Na2SiO3 in Cmc21 | HSE06 hybrid DFT | electronic permittivity: 2.27 | lowest optical vibration at Γ: 141 cm⁻¹ | highest vibration at Γ, with the longitudinal shift: 1115 cm⁻¹
cubic BeCd3Te4 in P-43m | r2SCAN meta-GGA | electronic permittivity: 7.43